Simulation summary

gaseous CFClI2 (name: chlorofluorodiiodomethane) was studied in B2GP-PLYP-D3(BJ)//ωB97X-D3(BJ) (remark: not checked against measurements), where its adiabatic IE with rearrangement upon ionization equals 9.26 eV, its vertical electron affinity equals 0.88 eV, its adiabatic electron affinity (AEA) equals 1.72 eV and its VDE (anion) equals 2.59 eV.
gaseous Ru(CO)(NH3) (name: ammine(carbonyl)ruthenium) was studied in PBE0-D3(BJ)//ωB97X-D3(BJ) (remark: not checked against measurements; a ground state's spin is unsure), where its adiabatic ionization potential equals 6.60 eV.
Within PBE0-D3(BJ)//ωB97X-D3(BJ), gaseous CoI(CO)2 (name: dicarbonyliodocobalt) (remark: not checked against measurements; a ground state's spin is unsure) is found to have an adiabatic ionization potential of 8.45 eV.
Within r²SCAN-D4//ωB97X-D3(BJ), gaseous CF3NO (name: trifluoronitrosomethane) is found to have an adiabatic ionization potential of 9.54 eV.